Calculated properties

[r2SCAN meta-GGA] Cr1 Ir1 Rh1 V1 [#47]: NN Cr–Rh separation = 2.64 Å, NN V–Ir separation = 2.64 Å